First-principles data

compound  symmetry  system  theory  energy above hull after full H removal [meV atom⁻¹]
Nb3SnH  P4_2/mmc  element: H  DFT-r2SCAN  -69